LaO(O2) (Cmcm) / r²SCANh / computed direct band gap: 1.42 eV / computed Eg^SOC: 1.36 eV / density: 5.79 g/cc / energy relative to the most stable decomposition products: 96 meV/atom